compound; space group; case; theory; remark; result
rutile SnO2; P42/mnm; N on O's site next to Sb on Sn's site, charge 0, Cs symmetry, local vibrational mode: the only one; DFT-r2SCAN; its lab check passed, but had no case like this; "isotope shift of the harmonic wavenumber (¹⁵N in place of ¹⁴N at the defect's N) -24.7 cm-1; isotope shift of the harmonic wavenumber (¹⁸O in place of ¹⁶O at a nearby O) -3.1 cm-1"
bulk solid SnF4; I4/mmm; etch reaction SnF4(s) + CH3CN(g) → SnF4(CH3CN)(g); ωB97M-V//r2SCAN+rVV10; only r2SCAN+rVV10 has a lab check's verdict; overall reaction energy per atom removed 1.16 eV
non-crystalline In-Zn oxide of metal composition In:Zn = 1:5; -; "Zn atom (bonded to 4 O; 2.84 Å from the defect) at interstitial H (charge -1; as a hydroxyl; nearest metals Zn at 2.3 Å, Zn at 2.5 Å, Zn at 2.5 Å, Zn at 2.5 Å and In at 2.8 Å)"; HSE06 on r2SCAN geometries; "such values missed their lab check; a learned potential made the glass; it may ionize in a larger cell; metals trap two of the electrons, and in HSE06 such forms are almost never as stable as charge +1; includes a lasting rearrangement of the glass"; quadrupole coupling C_Q of ⁶⁷Zn 25.0 MHz
Zn_i in amorphous La2Si2O7; -; energetically preferred site of each cell, arithmetic mean over cells; r2SCAN+rVV10 on r2SCAN geometries; "not checked against measurements; a learned potential made the glass"; transition level above valence band (+2/0) 3.55 eV
reaction Mo((CH3)3CN)2Cl2* → Mo((CH3)3CN)Cl2* + (CH3)3CN* on Mo(110) precovered with 9.1 CO per nm²; -; supercell area of 1.75 nm²; rev-vdW-DF2; "this method missed its lab check on clean surfaces' barriers; the barrier may be far too high, as the path may not begin at the reactant's lowest pose; the surface itself rearranges; the layer rearranges into a higher form than its reference, and a lower one may exist; any barrier to entering the layer is left out; only an estimate, as no saddle converged"; energy of the transition state relative to the gas-phase reactant -0.97 eV
the second intermediate in the aqueous cleavage of the Si-Si bond of SiH2(SiH3)-SiH3 (a cluster model of silicon) by OH⁻; -; "1 further explicit water, etchant at 1 mol/L, associative path; at this point: with the bond broken and a new group on the center"; B3LYP-D4/C-PCM; -; "Si-Si distance (bond to the leaving group) 4.084 Å; Si-O distance (new bond) 1.662 Å; angle between the new bond and the bond to the leaving group 48 degrees"
rs-BaO (16-f.u. supercell, 4 Ba replaced with Ca); -; single stress-free SQS cell, P1, axes apc ≤ bpc ≤ cpc; r2SCAN+rVV10; "not checked against measurements; the cell is polar, so this may be a frozen ferroelectric's response; includes local shifts around the defects"; ionic polarization from formal charges 9.0 μC/cm²
gas-phase dissociative electron attachment e⁻ + Nb(O)Et3 → Nb(O)Et2 + C2H5⁻; -; -; PBE0-D3(BJ)//ωB97X-D3(BJ); not checked against measurements; thermochemical threshold energy at 0 K 2.98 eV
an adlayer of dmap on Al/Cu-terminated θ-CuAl2(101); -; 1.41 nm² cell, dmap: 1-dimethylamino-2-propoxide; optB88-vdW//rev-vdW-DF2; not checked against measurements; "mean formation energy per adsorbate (0.7 per nm², against CH4(g), H2O(g), NH3(g) and H2(g)) 2.20 eV; mean formation energy per adsorbate (1.4 per nm², against CH4(g), H2O(g), NH3(g) and H2(g)) 2.47 eV; mean formation energy per adsorbate (2.1 per nm², against CH4(g), H2O(g), NH3(g) and H2(g)) 2.59 eV; mean formation energy per adsorbate (4.3 per nm², against CH4(g), H2O(g), NH3(g) and H2(g)) 2.95 eV"
breaking of the germanium-germanium bond in Ge(GeH3)(OH)2-GeH3 (a molecular model of germanium) by the HF2⁻ ion in water; -; no additional explicit waters, 1 M etchant, associative pathway; ωB97M-V/SMD//B3LYP-D4; "this method missed its lab check; with so few waters the barrier may be far off; ωB97M-V's barriers for Ge and SiGe are far above those from measured etch rates"; "gas-phase electronic part of the Gibbs energy barrier at 25 °C -50.4 kJ/mol; continuum solvation part of the Gibbs energy barrier at 25 °C 128.7 kJ/mol; zero-point part of the Gibbs energy barrier at 25 °C -11.9 kJ/mol; thermal enthalpy part of the Gibbs energy barrier at 25 °C 2.3 kJ/mol; entropic (-TΔS) part of the Gibbs energy barrier at 25 °C 32.9 kJ/mol"
a-Si3N4 surface at coverages of 4.3 nm⁻² for NH2 and 4.3 nm⁻² for NH; -; "etch step (*N)SiF3 + H2O(g) → *NH + SiF3(OH)(g) (H2O breaking the last Si-N back bond; once the site has reacted with 2 HF), Si site with initial Si-F bond lengths of 1.57, 1.58 and 1.59 Å and Si-N of 1.68 Å, cleavage of the 1.68 Å bond, 1.16 nm² surface cell"; rev-vdW-DF2//r2SCAN+rVV10; "not checked against measurements; one patch of a glass that a learned potential made; one site of one small amorphous model; the reference surface relaxed to a lower form; the surface is metastable, as it has a lower form"; adsorption energy before reaction (negative if bound) -0.63 eV
β-ZrF4(-111); -; ligand transfer F* + SOCl2 → Cl* + SOFCl, which hands Cl to a top Zr atom (originally bonded to 6 F), 1.80 nm² cell; transition-state theory on ωB97M-V//r2SCAN+rVV10; "r2SCAN+rVV10 missed its lab check on barriers; the barrier may be largely the molecule's release from another site"; "log10 of the rate of crossing the barrier in s⁻¹ (from the gas at 1 Torr, per free site, 150 °C) -9.5; log10 of the rate of crossing the barrier in s⁻¹ (from the gas at 1 Torr, per free site, 250 °C) -7.7; log10 of the rate of crossing the barrier in s⁻¹ (from the gas at 1 Torr, per free site, 350 °C) -6.4; log10 of the rate constant of crossing the barrier in s⁻¹ (from the adsorbed state, 150 °C) -6.3; log10 of the rate constant of crossing the barrier in s⁻¹ (from the adsorbed state, 250 °C) -2.8; log10 of the rate constant of crossing the barrier in s⁻¹ (from the adsorbed state, 350 °C) -0.4"